First-principles data

NaGe6As6 (C2/m, No. 12) by r²SCAN → elastic constant (C46) 3.0 GPa